Simulation summary

Compound  Space group  Method  Remark  Excess enthalpy over a mechanical mixture of Imm2 Hf₂MoC₂N and Imm2 Ti₂MoC₂N [meV atom⁻¹]
monoclinic C₄HfMo₂N₂Ti₃  C2, #5  hybrid DFT (HSE06)  doubtful: the cell and its end members may not have kept one structure  8.957